Calculated properties

DFT (r2SCAN) predicts that V<sub>2</sub>AlC(11-20) (space group R3m) (thickness t = 4.3 Å) has a work function of 4.14 eV.

DFT (PBEsol) gives Sc<sub>2</sub>Co<sub>3</sub>Ga(10-10) (space group P6<sub>3</sub>/mmc) (thickness t = 12.9 Å) a work function of 3.53 eV.

r2SCAN+SOC predicts that La<sub>2</sub>SbO<sub>2</sub>(1 0 1) (space group I4/mmm) (thickness t = 3.8 Å) (remark: doubtful: the cells may differ in a second way, such as a distortion that only some of them made, so their differences needn't come from the stated change) has a work function of 3.30 eV.

DFT (PBEsol) predicts that the (001) surface of Y5Bi4S (space group I4/m) (6.1 Å film) has a work function of 3.81 eV.

TM gives a (001)-oriented slab of PtN<sub>2</sub> (film thickness ~12 Å) a work function of 4.89 eV.

DFT (r2SCAN) predicts that Zr<sub>8</sub>NO<sub>2</sub>(10-10) (space group P-3m1) (thickness t = 11.7 Å) has a work function of 3.15 eV.

DFT (r2SCAN) gives a (100)-oriented slab of SrPd<sub>2</sub>Sb<sub>2</sub> (thickness of about 14 Å, with substitution of the outermost Pd by Cu) a work function of 4.00 eV.

DFT (r2SCAN) predicts that the (100) surface of Mg4CuIn (space group C2/c) (7.6 Å film) has a work function of 3.54 eV.

DFT (PBEsol) gives a (010)-oriented slab of TiCoNi<sub>2</sub>Al<sub>2</sub> (thickness ≈ 12 Å, indices referred to the ordered cell) a work function of 4.88 eV.

DFT (LDA) predicts that the (11-20) surface of HfPdNiAl (space group P-6m2) (8.3 Å film) has a work function of 4.35 eV.

DFT (PBEsol) predicts that TaPd(1 1 0) (space group P4/nmm) (thickness t = 9.3 Å) has a work function of 4.65 eV.

DFT (r2SCAN) gives the (100) surface of SrPd2ZnAl (space group I-4m2) (6.3 Å film) a work function of 3.67 eV.

HSEsol+SOC gives a (100) film of AuGeTe4 (about 10 Å thick (on the ordered crystal's own axes), with Se for the outermost Te) a work function of 5.69 eV.

DFT (r2SCAN) gives NbRuP(0 1 0) (space group Pnma) (thickness t = 7.4 Å) a work function of 4.43 eV.

DFT (PBEsol) gives Ir<sub>3</sub>Zn<sub>2</sub>(10-11) (space group R-3m) (thickness t = 4.7 Å) a work function of 4.94 eV.

hybrid DFT (HSE06) gives CaAuAs(11-20) (space group P-6m2) (thickness t = 10.8 Å) a work function of 3.87 eV.